DFT results

According to r2SCAN+rVV10, NH3 adsorbed on fluorinated MgO(111), with 13.1 bridging F per nm² (coverage 1.09 × 10¹⁴ cm⁻², molecular state) has a shortest nonbonded distance from N of the adsorbed species to Mg of the substrate surface of 3.03 angstrom and a maximum adsorption-induced N–H bond length change of 0.000 angstrom.